Simulation summary

Compound, Space group, Method, Atomic volume [Å^3/atom]
W2CoPt8, C2/m, DFT-r2SCAN, 15.0
Ag1 Cu1 O4 Y2, P-6m2, DFT-r2SCAN, 15.9
H2 I1 Li1 S1, Pmma, r2SCAN+rVV10, 19.5
Hf1 Zn3, R-3m, DFT-r2SCAN, 15.8
Al1 Ca2 Ni2, C2/c, DFT-r2SCAN, 19.5
As1 K1 O4 Yb1, R-3, DFT-r2SCAN, 17.9
C15H16O4, P2_1, r2SCAN+rVV10, 9.0
Ba4 Ga6 O12 S1, I-43m, DFT-r2SCAN, 20.0
At5 Ca4 P1, C2/m, r2SCAN+rVV10, 37.2
Cs1 Li1 Se3 U1, Cmcm, r2SCAN+rVV10, 29.9
Co2 Gd5 O12, P1, r2SCAN+U, 12.9
Fe1 La2 Si2, C2/m, DFT-r2SCAN, 22.9